DFT results

| Formula | Symmetry | Theory | Result |
|---|---|---|---|
| PtNi3Ge2Si2 | Pm | DFT-PBE | min. Si–1NN distance 2.259 Å; d_max from Si to its first coordination shell 2.791 Å |
| KB3C5 | Amm2 | DFT-PBEsol | crystal density 1.722 g/cm³; average nearest-neighbour interatomic distance 1.631 Å; unit cell dimension a 5.421 Å; b 4.911 Å; c-axis lattice parameter 9.530 Å; mean distance between the potassium site and the 12 closest atoms 3.106 Å |